According to detailed balance with unit sticking on r2SCAN+rVV10//rev-vdW-DF2, atomic F adsorbed on Si-terminated hexagonal MoSi2(10-11) (remark: the same calculation in rev-vdW-DF2 missed its lab check on binding energies) has a log10(k_d/s⁻¹) for desorption at 200 °C of -38.3, a log10(k_d/s⁻¹) for desorption at 300 °C of -29.1 and a log10(k_d/s⁻¹) for desorption at 400 °C of -22.6.
According to DFT (r2SCAN), RuAl (ruthenium monoaluminide) in Pm-3m, cubic (under (112)[11-1] shear, all other stress components relaxed) has a shear modulus G at small strain of 103 GPa.
At the HSE06 on r2SCAN geometries level, a Zn atom (neighbours O at 1.91, 1.96 and 1.97 Å; nearest metal Zn at 2.85 Å; 2.38 Å from the defect) at an O vacancy holding one H (charge 0; as H on metal; the missing O was bonded to 1 Ga and 3 Zn; nearest metals Ga at 1.9 Å, Zn at 2.4 Å, Zn at 2.6 Å, Ga at 2.8 Å and Zn at 2.9 Å) in amorphous Ga-Zn oxide (Ga:Zn = 1:1) (remark: not checked against measurements; a learned potential made the glass; the isotropic part lacks core polarization; this form is never the stable one in HSE06) shows an A_iso(⁶⁷Zn) of 144 MHz, a principal ⁶⁷Zn hyperfine coupling constant of smallest magnitude of 135 MHz, a principal ⁶⁷Zn HFCC (middle in magnitude) of 138 MHz and a ⁶⁷Zn hyperfine principal value (largest in magnitude) of 160 MHz.
According to B2GP-PLYP-D3(BJ)//ωB97X-D3(BJ), the gas-phase DI channel e⁻ + NbCl4(NCO) → 2e⁻ + NbCl3(NCO)⁺ + Cl (remark: not checked against measurements) has a thermochemical onset at 0 K of 10.52 eV.
According to harmonic transition-state theory on r2SCAN+rVV10//rev-vdW-DF2, the loss of one H atom from adsorbed AlH2I to the Cu(111) surface, leaving AlHI* and H* (remark: the same calculation in rev-vdW-DF2 missed its lab check on barriers; an adsorbate has partly split) has a log10(k_rev/s⁻¹) at 300 °C, per site at unit coverages of 11.5.
According to DLPNO-CCSD(T)/CBS//B3LYP-D4 plus ωB97M-V/SMD solvation, the aqueous reaction H2O + Si(GeH3)2(SiH3)(SiH2OH) → SiH2(OH)2 + SiH(GeH3)2(SiH3) (undissociated molecules at 1 mol/L in pure water, no explicit solvent) (remark: checked against only a few measurements) has a change in Gibbs energy on reaction at 25 °C of -98.4 kJ/mol.
According to RPBE//r2SCAN+rVV10, the etch step *Hf + *OH + HF(g) + H2O(g) → *Hf-F + H2O(g) + H2O(g) (HF turning OH into H2O, with H2O as the proton's relay) on amorphous HfO2 slab with an areal density of 6.7 OH per nm² (lateral cell area of 1.19 nm²) (remark: not checked against measurements; a better way to the gas may need less; one patch of a glass that a learned potential made) has an energy change on desorption of both gaseous products of 0.07 eV.
At the DFT (PBEsol) level, the band of the Si-H stretch of SiH bonded to Ge and two Si (one mode per cell) at the reacting site after the step SiH4(g) → SiH3* + H* (at the two atoms of one dimer (bare Si and bare Si)) on clean Si0.75Ge0.25(001)-2×1 (lateral cell size 2.4 nm²) (remark: not checked against measurements; the product may have lower forms) shows an absolute IR intensity A per cell (E-field perpendicular to the surface) of 9.2 km/mol.
According to DFT (r2SCAN), an O atom (bonded to 3 In and 1 Ga; 2.70 Å from the defect) at an O vacancy (charge +2; the missing O was bonded to 1 In, 1 Ga and 2 Zn; nearest metals Zn at 2.1 Å, In at 2.2 Å, Zn at 2.3 Å, Ga at 2.6 Å and Ga at 3.6 Å) in InGaZnO4 quenched into the amorphous state at 3 K ps⁻¹ (remark: not checked against measurements; a learned potential made the glass; includes a lasting rearrangement of the glass; without the cell's charged background, about 0.2 eV higher per unit of positive charge; with the core hole its sign may differ) has an O 1s XPS binding energy shift (initial-state approximation) referenced to the mean of all O sites in the defect-free film of 1.18 eV and a change in the atom's initial-state O 1s binding energy on introducing the defect of 0.33 eV.
According to r2SCAN+rVV10, SiH(NMe2)3 adsorbed on Ir(111), with a quarter layer of O in fcc hollows (2×2) (coverage 0.98 per nm², reacted: its Si on 1 O, 1 of its N on 1 Ir, rearranged, and in the adsorbate 1 Si-H bond opened and 1 N-H bond formed, and in the surface 3 Ir-O bonds opened and 1 Ir-O bond formed) (remark: not checked against measurements; other products may be lower) has a ΔE_ads, reactive, from the gas phase (exothermic < 0) of -3.77 eV.
According to DFT (r2SCAN), w-ZnS:Mg with Mg at 8.33% of cation sites (fully relaxed Zn44Mg4S48 supercell, one special quasi-random structure) (remark: not checked against measurements) has a clamped static relative permittivity perpendicular to the c axis of 8.08, a static dielectric constant along c at fixed strain of 8.59, a high-frequency relative permittivity ε_∞ perpendicular to c of 5.19 and a high-frequency dielectric constant parallel to the c axis of 5.30.
According to optB88-vdW//rev-vdW-DF2, the reaction CH2CCH2* + O* → CH2CCH* + OH* on Mo(111) (remark: not checked against measurements) has a reaction energy at infinite separation of the adsorbed species of -0.03 eV.
According to r2SCAN+rVV10, wurtzite AlN with Sc on 4.17% of the cation sites (stress-free, one quasi-random Al46Sc2N48 cell) has a piezoelectrically stiffened longitudinal sound velocity along the c axis of 10.86 km s⁻¹.
At the DFT (r2SCAN) level, Si-site Au (Au_Si) in α-quartz silicon(IV) oxide in P3_221, trigonal (charge -3, atom: O with 1 Si at 1.60 Å and 1 Au at 2.04 Å, 2.0 Å from the defect) shows a ground-state Bader charge of O of -1.36 e and a change in O Bader charge relative to the perfect crystal of 0.26 e.
At the rev-vdW-DF2//r2SCAN+rVV10 level, GaCl3 adsorbed on hydroxylated α-Al2O3(0001) with 15.3 × 10¹⁴ bridging OH per cm² (adsorbed as the whole molecule, 0.73 per square nanometre) (remark: not checked against measurements; counts from the monomer, though the vapour can be largely dimers) shows an E_ad (negative values indicate attraction to the surface) of -1.89 eV.
According to ωB97M-V//r2SCAN+rVV10, Si(nPr)(OMe)3 adsorbed on β-Si3N4(0001) with 6.0 F and 6.0 NH per nm² (adsorbed as the whole molecule, 0.67 per square nanometre) (remark: not checked against measurements) has an E_ad (negative values indicate attraction to the surface) of -0.88 eV.
According to HSE06-D3(BJ) on r2SCAN+rVV10 geometries, one Kr atom on free-standing graphene with a ten-atom hole (two fused rings) whose 8 rim atoms each carry one H (remark: r2SCAN+rVV10 missed its lab check on the few such cases measured; partly strain, at r2SCAN+rVV10's lattice constant) has a ΔE (free gas → permeation TS) of 0.54 eV and a penetration barrier relative to the physisorption minimum of 0.70 eV.
According to optB88-vdW//rev-vdW-DF2, CHCHCC* -> CCHCC* + H* on PtSi(011) with Si termination, in the b < a < c setting (remark: the same calculation in rev-vdW-DF2 missed its lab check) has an activation energy from the adsorbed reactant of 1.89 eV.
At the ωB97X-D3(BJ) level, gaseous Ir(O2CH)3⁺ (doublet, cation of: tris(formato)iridium) shows a q_Hirshfeld(Ir) of 0.69 e, a Hirshfeld charge on each formato ligand of 0.10 e, a Hirshfeld ρ_s(Ir) of 0.83 and a Hirshfeld spin population on each formato ligand of 0.06.
At the DFT (r2SCAN) level, C (carbon) in Fd-3m, cubic (under equibiaxial tensile strain in the (100) plane, relaxed along the normal) shows a ΔV/V_0 at 0.8% biaxial strain of 1.4 %, a ΔV/V_0 at 2% biaxial strain of 3.6 %, a ΔV/V_0 at 4% biaxial strain of 7.3 %, a ΔV/V_0 at 6% biaxial strain of 11.0 %, a ΔV/V_0 at 8% biaxial strain of 14.8 % and a ΔV/V_0 at 10% biaxial strain of 18.6 %.
At the DFT (r2SCAN) level, an interstitial Cr atom (Cr_i) in diamond cubic elemental silicon (net spin moment: 5 μB for charge +1, 4 μB for charge 0) (remark: such values missed their lab check) shows an emission linewidth at 0 K for hole capture by the 0 charge state of 0.08 eV.
According to harmonic transition-state theory on RPBE//rev-vdW-DF2, the conversion of adsorbed CH3N(CH2)NH2 and adsorbed oxygen into adsorbed CH3N(CH)NH2 and adsorbed OH on Ru(0001) has a log10(k_f/s⁻¹) at 200 °C, per site at unit coverages of -2.4, a log10(k_f/s⁻¹) at 300 °C, per site at unit coverages of 0.3, a log10(k_f/s⁻¹) at 400 °C, per site at unit coverages of 2.3 and a log10(k_rev/s⁻¹) at 300 °C, per site at unit coverages of 4.5.
At the optB88-vdW//r2SCAN+rVV10 level, WF6 adsorbed on a full inhibitor layer of acetic acid (bound by AcOH → C2H3O2* + ½ H2; 5.6 per nm²) on bare (100) face of TiN (lateral cell area: 1.78 nm²) (remark: not checked against measurements; its electronic state is in doubt; the adsorbed precursor is ionized, so this holds only at about one per cell) shows an E_ads of the molecule (negative = bound) of -1.02 eV.
At the r2SCAN on r2SCAN+rVV10 geometries level, a substrate-free ultrathin film of anatase-type TiO2 (parent space group I41/amd, (112) orientation, 6 cation layers) (1 substitutional (NH)_O per 29 Å² of each surface) (remark: not checked against measurements) shows an E_surf (mean of both faces, relative to the crystal and free NH3 and H2O at 0 K) of 1.6 J/m^2 and an energy of reaction of the bare film with NH3 to release H2O, per O replaced by NH (exothermic if negative) of 1.123 eV.